Simulation summary

compound  space group  system  method  volume [Å³/atom]
hexagonal aluminum diboride  No. 191  -1.2% [11-20] uniaxial strain  SCAN  8.4